Formula & Space group & Functional & Remark & ΔE$_{mix}$ vs. R3m Cd$_{4}$BeSTe$_{4}$ and R3m Hg$_{4}$BeSTe$_{4}$ [meV/atom] \\
\hline
Cd$_{3}$Hg$_{5}$Be$_{2}$S$_{2}$Te$_{8}$ & Pm & DFT (LDA) & doubtful: it includes the strain energy of another functional's geometry & -2.481 \\
Cd$_{3}$HgBeSTe$_{4}$ & Pm & DFT (PBEsol) & - & -1.669 \\